formula & space group & functional & bulk modulus B [GPa] & experiment \\
\hline
GdTiTaO6 (gadolinium titanium tantalate) & P212121, orthorhombic & DFT (r2SCAN) & 189 & - \\
SnHg2Ag2NbZr14 & P42/m, tetragonal & r2SCAN+rVV10 & 115 & - \\
Ti3MnO8 & P2/m, monoclinic & r2SCAN+U & 235 & - \\
ReSi15N32 & R-3, rhombohedral & DFT (r2SCAN) & 344 & - \\
TiV9O25 & P-1 & r2SCAN+U & 33 & - \\
Na3Fe2Co10As36 & P-3 & DFT (r2SCAN) & 121 & - \\
FeScGe2 & Pbam, orthorhombic & DFT (r2SCAN) & 106 & - \\
W2Tl6TeO18 & P42/mnm, tetragonal & r2SCAN+rVV10 & 153 & - \\
defect chalcopyrite HgIn2Te4 & I-4 & r2SCAN+rVV10 & 29 & HgIn2Te4 (defect stannite, I-42m): bulk modulus 29.9 GPa (single crystal, 77 K or room temperature, ultrasonic pulse superposition) \\
Ga3LiTe5 & P213, cubic & r2SCAN+rVV10 & 32 & - \\
hexagonal manganese antimonide & - & DFT (r2SCAN) & 54 & - \\
Pt3Ge2 & Pnma, orthorhombic & DFT (LDA) & 205 & - \\